First-principles data

At the DD-r2SCANH level, C-type aluminium metaphosphate shows a smallest vertical gap relative to the band gap E_g, both from DD-r2SCANH of 0.01 eV.

According to r2SCAN+U, CaNiMnO5 (P-1, No. 2) (element: Li) has a mean binding energy of lithium atoms occupying interstitial voids of 3.43 eV per atom, an average lithium insertion voltage of 3.43 V, a volumetric swelling on lithium uptake of 3.6 %, an incorporated Li content x (atoms/f.u.) of 0.5 and an energy above the convex hull of competing phases when fully loaded with lithium of 24 meV atom⁻¹.

According to r2SCAN meta-GGA, Fe2RhPt (I4/mmm, No. 139) has a maximum local magnetic moment of 3.37 μ_B, a saturation magnetisation μ_0M_s of 0.00 T, an abs(P(E_F)) of 0.0 % and an energy by which FM order is favored over the best competing order of -80 meV per magnetic atom.

At the r2SCAN meta-GGA level, YScNb2N4 (P-3m1, No. 164) shows a calculated electronic band gap of 0.1 eV.